DFT results

Q: What does HSE give for Be$_2$SSe [No. 115] (uniaxial strain ε = -1.6% along [110])?
A: The calculated smallest direct gap is 3.619 eV.